Simulation summary

CaB3C4N [Pmm2] by DD-r²SCANH => DD-r2SCANH minimum direct gap minus fundamental gap 0.00 eV
LiVO3 [C2/m] by DD-r²SCANH => DD-r2SCANH minimum direct gap minus fundamental gap 0.12 eV
cubic K2SnCl6 [Fm-3m] by DD-r²SCANH with spin-orbit coupling => DD-r2SCANH minimum direct gap minus fundamental gap 0.00 eV
Cd(OH)Cl [P6_3mc] by DD-r²SCANH with spin-orbit coupling => DD-r2SCANH minimum direct gap minus fundamental gap 0.00 eV